tetragonal Al10Cu2MoW3 [P4/mmm, no. 123], (001)-plane biaxial strain: +0.5% | PET-OMat-S (machine-learned potential) | strain energy per atom: 0.802 meV/atom | average in-plane stress (tensile positive): 1.730 GPa
NaInBiH [P63mc] | r2SCAN meta-GGA | hole eff. mass (directional harmonic avg.): 0.102 m_0
wurtzite GaAs [P63mc, no. 186], +5.4% shear, axes [0001] and [1-100] | DFT-LDA | theoretical lowest direct bandgap: 0.416 eV; vs experiment: unstrained GaAs (cubic, F-43m): band gap = 1.35 eV
monoclinic C3Si7 [Cm, no. 8], (001)-plane biaxial strain: +1.6% | v2-sregTM | DOS near E_F (about ±0.2 eV): 0.099 states/eV per atom
orthorhombic NiZrGe [Pnma, no. 62] | r2SCAN meta-GGA | DOS near E_F (about ±0.4 eV): 0.431 states/eV per atom
monoclinic Cu2SO3 [P21/c, no. 14], +1.6% equibiaxial strain in (010), other strain components zero | DFT (PBEsol) | electron effective mass m*: 1.86 m_0
tetragonal In5Ni2Zr [I4/mmm, no. 139] | r2SCAN meta-GGA | volumetric mass density: 8.672 g/cc | average nearest-neighbour interatomic distance: 2.734 Å | length of lattice vector a: 4.343 Å | length of lattice vector c: 15.89 Å | average first-shell bond length around the In site: 3.041 Å
tetragonal Co4Ba4SiGe3 [I4mm, no. 107], (001)-plane biaxial strain: +1% | PET-OMAD-S (machine-learned potential) | cell volume per atom: 26.5 Å^3/atom